Computed values

At the r2SCAN+D3(BJ) level, rhombohedral LaBiRuAlO6 in R3 (at 12 GPa) shows a density of electronic states g(E) within roughly 0.2 eV on either side of the Fermi level of 0.384 states/eV per atom, a spin polarization near the Fermi level of -99.81 % and a largest atomic spin magnetic moment of 0.630 Bohr magnetons.
According to optB88-vdW, NbNi3Si4 in R3 has a density of electronic states g(E) within roughly 0.2 eV on either side of the Fermi level of 0.501 states/eV per atom.
At the N12 level, CuAu-type NbIr (-1.6% biaxial strain in the (110) plane) shows a density of electronic states g(E) within roughly 0.2 eV on either side of the Fermi level of 0.796 states/eV per atom, a ⟨vF⟩ of 6.119 10⁵ m/s, a strain energy per atom of 8.471 meV atom⁻¹ and a direction-averaged in-plane stress σip (positive for tension) of -5.109 GPa.
According to r²SCAN, rhombohedral TiWC2 in R3m has a density of electronic states g(E) within roughly 0.2 eV on either side of the Fermi level of 0.052 states/eV per atom.
At the HSE level, monoclinic TaNbWSi6 in P2 shows a density of electronic states g(E) within roughly 0.2 eV on either side of the Fermi level of 0.191 states/eV per atom.
According to HSE03, alpha-Ti has a density of electronic states g(E) within roughly 0.2 eV on either side of the Fermi level of 0.644 states/eV per atom and a ⟨vF⟩ of 3.871 10⁵ m/s.
According to r²SCAN, full-Heusler MnCo2Al has a density of electronic states g(E) within roughly 0.2 eV on either side of the Fermi level of 0.568 states/eV per atom, a ⟨vF⟩ of 1.893 10⁵ m/s, a spin polarization near the Fermi level of 30.94 % and a largest atomic spin magnetic moment of 2.918 Bohr magnetons.
At the DFT-LDA level, CsCl-type FeSi shows a density of electronic states g(E) within roughly 0.2 eV on either side of the Fermi level of 0.370 states/eV per atom and a ⟨vF⟩ of 1.773 10⁵ m/s.
At the HSE03+SOC level, orthorhombic Hf4N3O in Cmmm shows a density of electronic states g(E) within roughly 0.2 eV on either side of the Fermi level of 0.297 states/eV per atom.
At the r²SCAN level, orthorhombic Hf3TiCN3 in Pmm2 (remark: doubtful: the k-mesh, or the interpolation on it, may be too coarse) shows a density of electronic states g(E) within roughly 0.2 eV on either side of the Fermi level of 0.317 states/eV per atom.
At the DFT-LDA level, orthorhombic InGa2N2As in Imm2 (-0.75% biaxial strain in the (001) plane) shows a density of electronic states g(E) within roughly 0.2 eV on either side of the Fermi level of 0.171 states/eV per atom, a strain energy per atom of 0.820 meV atom⁻¹ and a direction-averaged in-plane stress σip (positive for tension) of -1.104 GPa.
At the SCAN level, tetragonal La2PtAu in P4/mmm (remark: doubtful) shows a density of electronic states g(E) within roughly 0.2 eV on either side of the Fermi level of 0.865 states/eV per atom and a ⟨vF⟩ of 4.713 10⁵ m/s.
At the GGA-PBEsol level, hexagonal Nb4InC2P in P-6m2 (remark: doubtful: the average over energy may be far from the value at the Fermi level itself, and can even change the other way) shows a density of electronic states g(E) within roughly 0.2 eV on either side of the Fermi level of 0.422 states/eV per atom.
At the DFT-LDA level, trigonal Nb2W3Mo4 in P-3m1 shows a density of electronic states g(E) within roughly 0.2 eV on either side of the Fermi level of 0.504 states/eV per atom.
At the GGA-PBEsol level, tetragonal Ni2CuSn in I4/mmm (+2% biaxial strain in the (001) plane, other dimensions held) shows a density of electronic states g(E) within roughly 0.2 eV on either side of the Fermi level of 0.597 states/eV per atom, a ⟨vF⟩ of 4.998 10⁵ m/s, a strain energy per atom of 10.74 meV atom⁻¹ and a direction-averaged in-plane stress σip (positive for tension) of 6.266 GPa.
At the GGA-PBEsol level, AuSnSb in Pmn21 (on the lattice of NiSnSb) shows a density of electronic states g(E) within roughly 0.2 eV on either side of the Fermi level of 0.450 states/eV per atom, a free-carrier plasma energy averaged over all directions of 5.908 eV and a ⟨ρλ⟩ (orientational average) of 12.24 10⁻¹⁶ Ω m².
According to GGA-PBEsol, L12 TiIr3 in Pm-3m (-1% biaxial strain in the (001) plane) has a density of electronic states g(E) within roughly 0.2 eV on either side of the Fermi level of 0.645 states/eV per atom, a ⟨vF⟩ of 5.037 10⁵ m/s, a strain energy per atom of 4.312 meV atom⁻¹ and a direction-averaged in-plane stress σip (positive for tension) of -4.888 GPa.
At the HSE level, tetragonal LaRhGe3 in I4mm shows a density of electronic states g(E) within roughly 0.2 eV on either side of the Fermi level of 0.250 states/eV per atom.
According to MS2, trigonal InAlBSb3 in P3m1 has a density of electronic states g(E) within roughly 0.2 eV on either side of the Fermi level of 0.069 states/eV per atom.
According to MS-PBEl, infinite-layer CaCuO2 (+1.6% biaxial strain in the (110) plane, other dimensions held) has a density of electronic states g(E) within roughly 0.2 eV on either side of the Fermi level of 0.176 states/eV per atom, a ⟨vF⟩ of 6.821 10⁵ m/s, a strain energy per atom of 4.491 meV atom⁻¹ and a direction-averaged in-plane stress σip (positive for tension) of 4.104 GPa.
At the r2SCAN+rVV10 level, orthorhombic CuPt3 in Pmmm shows a density of electronic states g(E) within roughly 0.2 eV on either side of the Fermi level of 1.275 states/eV per atom and a ⟨vF⟩ of 2.856 10⁵ m/s.
According to GGA-PBEsol, tetragonal Ti5Mo4Al in P4/mmm has a density of electronic states g(E) within roughly 0.2 eV on either side of the Fermi level of 1.294 states/eV per atom.
According to HSE12s, orthorhombic Ti3Au2NiGaAl2 in Amm2 has a density of electronic states g(E) within roughly 0.2 eV on either side of the Fermi level of 0.386 states/eV per atom.
At the GGA-PBEsol level, tetragonal Ta3W2Co in P4/mmm shows a density of electronic states g(E) within roughly 0.2 eV on either side of the Fermi level of 0.846 states/eV per atom, an arithmetic mean of the Voigt and Reuss shear moduli of 80.85 GPa, an E_Hill of 219.3 GPa, a second-order elastic constant C11 of 377.0 GPa, a second-order elastic constant C12 of 218.6 GPa and a second-order elastic constant C13 of 172.7 GPa.
At the r2SCAN+SOC level, tetragonal Zr4W in I4/m shows a density of electronic states g(E) within roughly 0.2 eV on either side of the Fermi level of 1.175 states/eV per atom.
At the r²SCAN level, PdNi3Si4 in Amm2 (+1% biaxial strain in the (100) plane) shows a density of electronic states g(E) within roughly 0.2 eV on either side of the Fermi level of 0.262 states/eV per atom, a strain energy per atom of 1.653 meV atom⁻¹ and a direction-averaged in-plane stress σip (positive for tension) of 1.894 GPa.
According to r2SCAN-L, tetragonal PtAu2Zn in P4mm (on the lattice of NiAu2Zn) has a density of electronic states g(E) within roughly 0.2 eV on either side of the Fermi level of 0.261 states/eV per atom and a ⟨vF⟩ of 10.04 10⁵ m/s.
According to DFT-LDA, 1T-PdSe2 (+1.5% shear strain between [0001] and [1-100]) has a density of electronic states g(E) within roughly 0.2 eV on either side of the Fermi level of 0.413 states/eV per atom, a ⟨vF⟩ of 5.147 10⁵ m/s, a strain energy per atom of 0.387 meV atom⁻¹ and a shear stress τ of 0.519 GPa.
At the DFT-LDA level, WReS3Se in P3m1 shows a density of electronic states g(E) within roughly 0.2 eV on either side of the Fermi level of 0.472 states/eV per atom.
At the MS0 level, orthorhombic Rh2CdHg3 in Cmmm shows a density of electronic states g(E) within roughly 0.2 eV on either side of the Fermi level of 0.360 states/eV per atom.
At the HSE level, AlLa in Pm-3m shows a density of electronic states g(E) within roughly 0.2 eV on either side of the Fermi level of 0.217 states/eV per atom and a ⟨vF⟩ of 6.777 10⁵ m/s.
According to r2SCAN+rVV10, rhombohedral LaZrAs2 in R-3m has a density of electronic states g(E) within roughly 0.2 eV on either side of the Fermi level of 0.425 states/eV per atom, a ⟨vF⟩ of 5.721 10⁵ m/s, a free-carrier plasma energy averaged over all directions of 4.273 eV, an ab-plane unscreened plasma frequency of 4.350 eV, a ħω_p,c of 4.114 eV and a ⟨ρλ⟩ (orientational average) of 17.52 10⁻¹⁶ Ω m².